Calculated properties

layered hexagonal phase of AlN containing magnesium at 8.33% and titanium at 8.33% of the cation sites, constrained to stay flat, on a wurtzite-phase (0001) template at -3% epitaxial strain, single quasirandom Al40Mg4Ti4N48 supercell; r2SCAN+rVV10 (remark: not checked against measurements); a lattice parameter 3.053 angstrom; c-axis length 4.588 angstrom
wurtzite AlN with Ca on 12.5% of the cation sites and Hf on 12.5% of the cation sites, stress-free, one quasi-random Al36Ca6Hf6N48 cell; DFT-r2SCAN (remark: not checked against measurements); a lattice parameter 3.261 angstrom; c-axis length 5.087 angstrom
ferroelectric Pca21-phase ZrO2 with uncompensated V_O (3.12% of O sites), Zr32O62 supercell, zero stress; DFT-r2SCAN (remark: not checked against measurements); a lattice parameter 5.282 angstrom; cell parameter b 5.074 angstrom; c-axis length 5.079 angstrom
alpha-MoSi2; DFT-r2SCAN; unit-cell parameter a 3.202 angstrom; unit cell dimension c 7.818 angstrom; vs measured: a = 3.19, c = 7.83 Å (C11b)
anatase TiO2 with 4 interstitial H and 1 Ti vacancy in 16 formula units, lowest-energy configuration found, relaxed to zero stress, space group P-4, parent anatase axes with a ≤ b; DFT (LDA) (remark: not checked against measurements); unit cell parameter a 3.734 angstrom; unit-cell edge length b 3.734 angstrom; cell length c 9.503 angstrom; formula unit volume Vfu 33.13 Å^3
wurtzite GaN doped with Zr (6.25% of cation sites), charge-compensated by cation vacancies (2.08% of cation sites), relaxed lattice parameters and positions (zero stress), one Ga44Zr3N48 SQS, no configurational averaging; DFT (LDA) (remark: not checked against measurements); a lattice parameter 3.182 angstrom; c-axis length 5.157 angstrom
Li [Im-3m, cubic]; DFT-PBEsol; unit-cell parameter a 3.4337 angstrom; vs measured: a = 3.5 Å (bcc, 298 K)
Y-doped wurtzite AlN with Y on 16.7% of cation sites, film orientation (0001), +3% biaxial strain, Al40Y8N48 simulation cell, one quasi-random structure; DFT (LDA) (remark: not checked against measurements); a lattice parameter 3.302 angstrom; c-axis length 4.891 angstrom